First-principles data

bare Cu(111) versus amorphous SiO2 with 4.1 OH per nm², initial uptake of HfI4 after the inhibitor 3-hexyne (100 Pa; a full layer wherever it stays), precursor at 10 Pa by transition-state theory on r2SCAN+rVV10 (no better than guessing on published processes) (remark: this method missed its lab check on sticking probabilities; first steps on ideal surfaces, not a film's selectivity; one patch of a glass that a learned potential made; the limits are for a further step that takes 1 s or no time; the reference surface relaxed to a lower form; the slab has a lower form; this approach missed its lab check on selectivity; uptake on Cu(111) is rough) → lower bound on the base-10 logarithm of the uptake rate on Cu(111) relative to SiO2 at 250 °C -6.2, lower bound on the base-10 logarithm of the uptake rate on Cu(111) relative to SiO2 at 350 °C -7.9, upper limit of log10(R_Cu(111)/R_SiO2) for uptake at 250 °C 0.0, upper limit of log10(R_Cu(111)/R_SiO2) for uptake at 350 °C 0.0